Computed values

With MACE-MPA-0 (machine-learned potential), we obtain for Zr_{Hf} (site 1 of 2) in Hf3TiN4 [Pmmm, #47] (substituted fraction x = 1/12) a substitution energy of 0.23 eV.

With r²SCAN, we obtain for P_{N} (site 2 of 6) in Ga7AlN8 [Cm, #8] (substituted fraction x = 1/24) a substitution energy of 2.42 eV.

With PET-OMat-S (machine-learned potential), we obtain for Cd_{Al} in 2H delafossite AuAlO2 (substituted fraction x = 1/8) a substitution energy of 6.30 eV.

With GGA-PBEsol, we obtain for Ag substituting for Pb (next to 2 S and 4 Se) in Pb2SSe [P4mm] (1 in 16) a substitution energy of 1.46 eV.

Calculations on a vanadium atom occupying a Si lattice site (site 2 of 2) in ZrSiC2 [P3m1, #156] (substituted fraction x = 1/8) with MACE-MPA-0 (machine-learned potential) yield a substitution energy of -0.18 eV.

With DFT-LDA, we obtain for Al_{Nb} in SnNbS4 [P3m1, #156] (substituted fraction x = 1/4) (remark: doubtful: it includes the strain energy of another functional's geometry) a substitution energy of 0.74 eV.

With GGA-PBE, we obtain for Zr substituting for Hf in Hf3InN4 [Pm-3m] (1 in 24) (remark: doubtful: it includes the strain energy of another functional's geometry) a substitution energy of -0.11 eV.

Calculations on Tl_{Pb} in lead(II) sulfite [P2_1/m, #11] (substituted fraction x = 1/6) with DFT-LDA (remark: doubtful: it includes the strain energy of another functional's geometry) yield a substitution energy of 1.98 eV.

Calculations on Pt_{Cu} in Na3CuO2 [R-3c, #167] (substituted fraction x = 1/4) with GGA-PBE yield a substitution energy of 0.89 eV.

With PBE+D3(BJ), we obtain for P substituting for Te (site 4 of 5) in Y2Te5 [P21/m] (1 in 20) a substitution energy of 1.67 eV.

With DFT-LDA, we obtain for Sb substituting for Ge in GeSiO4 [I41md] (1 in 6) (remark: doubtful: it includes the strain energy of another functional's geometry) a substitution energy of 4.02 eV.

Calculations on Sc_{Hf} in hcp hafnium [P6_3/mmc, #194] (substituted fraction x = 1/36) with SCAN (remark: doubtful: it includes the strain energy of another functional's geometry) yield a substitution energy of -0.10 eV.